Computed values

When Ba₃InO (space group Pm3̄m) is calculated with LDA, the formation energy is -1.4 eV per atom. We ran GFN1-xTB (tight binding) on Cu₂HgBrCl₂I (space group P1) and found that its shear modulus (Hill average) is 8.34 GPa, its Young's modulus (Hill average) is 21.68 GPa, its highest zone-centre vibration of the computed cell is 243.6 cm⁻¹, its energy of mixing from Cu2HgBr3I and Cu2HgCl3I in the P1 structure is 0.153 meV/atom, its Poisson's ratio (Hill average) is 0.300 and its longitudinal speed of sound in a polycrystal is 2.397 km/s. When Sn2Bi2Te5 (space group Cm) is calculated with OFR2, the calculated band gap is 0.0 eV. When Hg₆S₅Se (space group R3m) is calculated with Stillinger-Weber (force field), the elastic constant C44 is 20.89 GPa, the Poisson's ratio (Hill average) is 0.342, the longitudinal speed of sound in a polycrystal is 3.513 km/s, the transverse speed of sound in a polycrystal is 1.724 km/s and the elastic Debye temperature is 195.5 K. When Ta3Ge2Sn (space group P3m1) is calculated with r²SCAN+SOC, the formation energy is 0.4 eV per atom. We ran PBEsol0 on Ti₂Sn₂Te₃SSe₄ (space group P1) and found that its calculated band gap is 1.6 eV. When BaMgCu2Al2 (space group P-3m1) is calculated with HSE06, the bulk modulus is 50 GPa. We ran PBEsol+DMFT on CsCl-type nickel monoaluminide (shear strain of +3% between the [110] and [001] directions) and found that its largest lasting moment of a d shell in the paramagnet is 0.037 μB, its largest instantaneous moment of a d shell is 0.930 μB and its mass enhancement of the quasiparticles is 1.158. We ran PBEsol on PtCuAl₆ (space group P4/mmm) and found that its bulk modulus is 118 GPa. We ran SCAN+rVV10 on CdBe₄S₂Se₃ (space group Imm2) (uniaxial [010] strain of -3%) and found that its volume is 17 Å³ per atom. When V₂Pt₃Zn (space group P4/mmm) is calculated with PBEsol, the elastic constant C33 is 356.8 GPa, the elastic constant C44 is 126.0 GPa, the Poisson's ratio (Hill average) is 0.284, the longitudinal speed of sound in a polycrystal is 5.163 km/s, the transverse speed of sound in a polycrystal is 2.834 km/s and the elastic Debye temperature is 391.6 K. When NbW₂C (space group Cmcm) is calculated with PBEsol, the lowest optical phonon at the zone centre (negative if imaginary) is 89.62 cm⁻¹. We ran PET-OMat-S (machine-learned potential) on CsCaP (space group P4/nmm) and found that its elastic constant C44 is 7.03 GPa, its Poisson's ratio (Hill average) is 0.270, its longitudinal speed of sound in a polycrystal is 3.378 km/s, its transverse speed of sound in a polycrystal is 1.896 km/s and its elastic Debye temperature is 191.2 K. When Sc₂PdAu (space group Fm3̄m) is calculated with WC, the density of states within about 0.2 eV of the Fermi level is 0.782 states/eV per atom and the mean Fermi velocity is 5.166 10⁵ m/s. We ran LDA on MoPt₃ (space group P4/mmm) and found that its volume is 15 Å³ per atom. When BaAl2Cd2 (space group I4/mmm) is calculated with LDA, the formation energy is -0.3 eV per atom.